Simulation summary

With DFT (r2SCAN), we obtain for monoclinic In₅KS₈ (C2/m) an elastic stiffness constant C46 of 0.6 GPa.
With DFT (r2SCAN), we obtain for hexagonal NbTiCAs (P6̄m2) a magnitude of the Nb quadrupole coupling constant of 0.439 MHz, a max. NQR freq. (Nb) of 0.073 MHz, an electric field gradient (EFG) Vzz at carbon nuclei of 0.17 ×10²¹ V/m² and a quadrupole asymmetry parameter for carbon of 0.00.
Calculations on BaLa7Mg5Nb3O24 (P1) with DFT (r2SCAN) yield an electron effective mass m* along a direction tilted 24° from the reciprocal axis b* of 4.6 mₑ, an electron mass 47° off the ab-plane normal of 17 mₑ and a me* (40° from [001]) of 21 mₑ.
Calculations on rhombohedral Y₃Na₃TeS₈ (R3̄m) with r2SCAN shifted to the HSE06 gap yield a long-wavelength index of refraction of 2.51, a high-frequency dielectric constant of 6.31, a refractive index at a wavelength of 589 nm of 2.81, a Δn (long-wavelength limit) of 0.259, a Δn(589 nm) of 0.432 and a threshold energy for direct absorption of 1 per micrometer of 2.65 eV.
With r2SCAN+U, we obtain for cubic FeBiBa₂O₆ (Fm3̄m) a theoretical smallest direct band-gap energy Eg,dir of 0.44 eV and a theoretical SOC-corrected band gap of 0.47 eV.
With DFT (r2SCAN), we obtain for monoclinic CrBaN₃ (P2₁/m) a N(EF) of 0.11 per eV per atom.
Calculations on rhombohedral Mg₅Li₃GeSb₃ (R3m) with hybrid DFT (HSE06) yield a theoretical smallest direct band-gap energy Eg,dir of 1.67 eV, a theoretical SOC-corrected band gap of 1.05 eV and a theoretical minimum direct band gap with spin-orbit coupling of 1.55 eV.
With r2SCAN+rVV10, we obtain for monoclinic In₃Se₂S₂ (C2/m) a shortest In–S distance of 2.57 Å and a shortest In–Se distance of 2.64 Å.
Calculations on monoclinic AgCu₃ (C2/m) with DFT (r2SCAN) yield an interband imaginary permittivity ε″ at 3 eV of 6.1 and an interband imaginary permittivity ε″ at 5 eV of 5.3.
Calculations on monoclinic VTiS₄ (C2/m) with r2SCAN+rVV10 yield a CIELAB lightness L* of 71, a redness (a*) of -3, a colour coordinate b* of 17 and a CIELAB chroma C* of 17.
Calculations on C2H9B3Cl2N4 (P-1) with r2SCAN+rVV10 yield an effective mass of electrons of 3.10 mₑ.
Calculations on monoclinic SiH₂Cl₆ (C2/c) with r2SCAN+rVV10 yield a conduction-band density-of-states effective mass of 0.76 mₑ, a 300 K effective density of conduction-band states NC of 1.7e+19 cm^-3, an E_CB2 − E_CB1 of 0.49 eV, a mh* of 7.7 mₑ, a mh* (DOS) of 14 mₑ and a valence-band effective DOS at room temperature of 1.3e+21 cm^-3.